{"formula": "MgHgTe2", "sg": "I-42d", "case": "Te on Hg's site, in the growth that favours it most", "xc": "r2SCAN+rVV10 with HSE06 band edges", "remark": "further charges may be stable", "formation energy with Fermi level in mid gap [eV]": 1.53}